First-principles data

formula	space group	system	method	work function φ [eV]
cubic MgNbCo2(110) surface	Fm-3m	4.2 Å slab	r2SCAN+rVV10	4.22